{"formula": "monoclinic HfO₂", "case": "Ag-for-Hf substitution (Ag_{Hf}), charge -2, spin 1/2, about C1 symmetry, nucleus: O with 4 Hf at 2.10 to 2.27 Å, 4.47 Å from the atom with the most spin", "xc": "HSE06 hybrid DFT", "isotropic hyperfine parameter a for ¹⁷O [MHz]": -4.93, "¹⁷O anisotropic hfi parameter (A∥ − a)/2 [MHz]": -2.18, "¹⁷O quadrupolar coupling constant CQ [MHz]": -0.68, "asymmetry parameter of the electric-field-gradient (EFG) tensor": 0.39, "spin density integrated over the atom's Voronoi cell [electrons]": 0.012, "s-orbital spin population in the atom's PAW sphere [electrons]": 0.001}
{"formula": "α-quartz SiO₂", "sg": "P3₂21, #154", "case": "S–F defect pair (S_{O}–F_{O}), charge 0, spin 1/2, about C1 symmetry, nucleus: O with 2 Si at 1.61 Å, 5.04 Å from the atom with the most spin", "xc": "PBEsol on HSE06 geometries", "remark": "this charge is never the stable one", "isotropic hyperfine parameter a for ¹⁷O [MHz]": -4.29, "¹⁷O anisotropic hfi parameter (A∥ − a)/2 [MHz]": -0.54, "¹⁷O quadrupolar coupling constant CQ [MHz]": -5.30, "spin density integrated over the atom's Voronoi cell [electrons]": 0.007}